| Compound | Symmetry | Case | Functional | Remark | Electron-capture cross section of the 0 charge state at 300 K, direct multiphonon process [cm²] |
|---|---|---|---|---|---|
| monoclinic HfO2 | P21/c | Ir on Hf's site, net spin 1 μB at charge 0 and 0 μB at charge -1 | r2SCAN + one-dimensional multiphonon theory with HSE06 coupling | other routes probably dominate; such values missed their lab check badly, and real capture can be far faster | 3.3e-23 |